Calculated properties

formula & symmetry & case & functional & remark & isotropic ¹¹B hyperfine coupling a [MHz] & axial ¹¹B hyperfine coupling b (A∥ = a + 2b) [MHz] \\
\hline
h-boron nitride & P6$_{3}$/mmc, No. 194 & H–vacancy complex (H$_\text{i}$–V$_\text{B}$), at the measured lattice, charge 0, spin 1, about C2v symmetry, nucleus: B with 3 N at 1.44 to 1.45 Å, 3.7 Å from the atom with the most spin, mean of 2 alike & r²SCAN on HSE06 geometries & in a test radical the isotropic part was over 25% off the all-electron value & 5.01 & 0.86 \\